Computed values

| formula | space group | case | functional | antimony isomer shift referenced to InSb [mm/s] | quadrupole coupling eQV_zz at the Sb site [mm/s] | Vzz at the Sb nucleus [×10²¹ V/m²] | EFG asymmetry parameter η at the Sb site |
|---|---|---|---|---|---|---|---|
| Au8GaSb2 | C2/m | 121Sb Mössbauer spectrum | r²SCAN | -1.91 | 3.65 | -8.33 | 0.00 |